Calculations on a Liᵢ⁰ center in rocksalt cadmium sulphide [Fm-3m] (in the cadmium-rich limit, using a cell of 32 atoms) with optB88-vdW (remark: doubtful: it includes the strain energy of another functional's geometry) yield an energy of formation of -0.51 eV.
Calculations on a (100) slab of MnP-type palladium monosilicide [Pnma] (11.1 Å thick film) with PBEsol yield a γ_surf of 1.81 J/m^2.